compound & space group & method & result \\
\hline
FeU3(PO4)6 & R3 & r2SCAN+U & Fe-site μ_spin magnitude (incl. SOC) 4.12 μ_B; U-site μ_spin magnitude (incl. SOC) 0.82 μ_B; total spin magnetic moment with spin-orbit coupling 7.79 μB per formula unit \\
CaNiIr intermetallic & Imma & r2SCAN & Ni-site μ_spin magnitude (incl. SOC) 0.00 μ_B; total spin magnetic moment with spin-orbit coupling 0.00 μB per formula unit \\
La3CrWO6S3 & P63/m & r2SCAN & Cr-site μ_spin magnitude (incl. SOC) 2.54 μ_B \\
cubic BaPuO3 & - & r2SCAN+U & Pu-site μ_spin magnitude (incl. SOC) 3.36 μ_B \\
NiTa4Te4 (nickel tantalum telluride) & Pbam & r2SCAN+rVV10 & Ni-site μ_spin magnitude (incl. SOC) 0.20 μ_B; total spin magnetic moment with spin-orbit coupling 0.63 μB per formula unit \\
Cu2SbF8 & C2/m & r2SCAN+U & Cu-site μ_spin magnitude (incl. SOC) 0.42 μ_B; total spin magnetic moment with spin-orbit coupling 0.99 μB per formula unit \\
Fe2NiPt9 intermetallic & P4/mmm & r2SCAN & Fe-site μ_spin magnitude (incl. SOC) 3.53 μ_B; Ni-site μ_spin magnitude (incl. SOC) 0.88 μ_B; Pt-site μ_spin magnitude (incl. SOC) 0.35 μ_B; total spin magnetic moment with spin-orbit coupling 10.69 μB per formula unit \\
SrCrSn2F8 (strontium chromium tin fluoride) & Pmmm & r2SCAN+U & Cr-site μ_spin magnitude (incl. SOC) 3.23 μ_B \\